According to ωB97X-D3(BJ), gaseous Se(NH2)(NHtBu)⁺ (doublet, cation of: amido(tert-butylamido)selenium) (remark: the ion is at best metastable) has a Hirshfeld charge on the Se atom of 0.47 e, a Hirshfeld charge on the amido ligand of 0.11 e, a Hirshfeld charge on the tert-butylamido ligand of 0.42 e, a Hirshfeld spin population on the Se atom of 0.45, a Hirshfeld spin population on the amido ligand of 0.03 and a Hirshfeld spin population on the tert-butylamido ligand of 0.52.